[r2SCAN+D3] Th3P4-type Nd3Te4: formation energy per atom = -1.71 eV atom⁻¹
[BLYP] full-Heusler Ni2HfSn (space group Fm-3m, cubic): formation energy per atom = -0.35 eV atom⁻¹
[LDA] SrSn2Se4 (space group Fdd2, orthorhombic) (remark: it relaxed far from the starting structure): formation energy per atom = -0.82 eV atom⁻¹
[r2SCAN, corrected for spin-orbit coupling] rutile SnO2 (space group P42/mnm): formation energy per atom = -1.86 eV atom⁻¹; vs experiment: formation enthalpy -138.8 kcal/mol (rutile)